Calculated properties

dicobalt hexacarbonyl tert-butylacetylene adsorbed on bare RuAl(110), coverage 1.00 × 10¹⁴ cm⁻², molecular state by r2SCAN+rVV10 (remark: partly dissociated, with a bond stretched by over 18%; at best metastable, as a reacted form is lower in r2SCAN+rVV10) -> shortest bond from adsorbate H to surface Ru 1.98 Å